Calculated properties

Ru7PtNi2 (P3m1) | r²SCAN | density of states within about 0.2 eV of the Fermi level: 1.018 states/eV per atom
Cd3In2Al (Cmmm), -1.2% biaxial strain in the (001) plane | BEEF-vdW | density of states within about 0.2 eV of the Fermi level: 0.379 states/eV per atom
AlCoCu$_{2}$Pt$_{2}$ (No. 42), at p = 3 GPa | LDA | density of states within about 0.2 eV of the Fermi level: 0.834 states/eV per atom | spin polarisation near the Fermi level: -26.46 % | largest spin moment on one atom: 0.875 μB
Cu2InGa4 (C2/m) | r²SCAN | density of states within about 0.2 eV of the Fermi level: 0.307 states/eV per atom
AuCu$_{5}$Sn$_{2}$ (No. 38) | LDA+SOC | density of states within about 0.2 eV of the Fermi level: 0.264 states/eV per atom
Mo2NbSe2Te4 (P3m1) | r²SCAN+rVV10 | density of states within about 0.2 eV of the Fermi level: 0.494 states/eV per atom
SbV$_{3}$ (No. 223), lattice fixed to that of Nb$_{3}$Sb | LDA | density of states within about 0.2 eV of the Fermi level: 0.957 states/eV per atom
As$_{2}$Ba$_{2}$CuNi (No. 187), lattice fixed to that of Sr$_{2}$NiCuAs$_{2}$ | r²SCAN | density of states within about 0.2 eV of the Fermi level: 0.579 states/eV per atom
TaIr3 (I4/mmm) | LDA | density of states within about 0.2 eV of the Fermi level: 0.562 states/eV per atom
Ca$_{6}$Ga$_{2}$O (No. 225) | vdW-DF3-opt1 | density of states within about 0.2 eV of the Fermi level: 1.110 states/eV per atom
Li$_{4}$Pd (No. 71) | PBEsol | density of states within about 0.2 eV of the Fermi level: 0.342 states/eV per atom | shear modulus (Hill average): 12.48 GPa | Young's modulus (Hill average): 32.87 GPa | Poisson's ratio (Hill average): 0.317 | longitudinal speed of sound in a polycrystal: 4.049 km/s | transverse speed of sound in a polycrystal: 2.097 km/s
YScTi2V2Ir4 (C222) | HSE06 | density of states within about 0.2 eV of the Fermi level: 0.502 states/eV per atom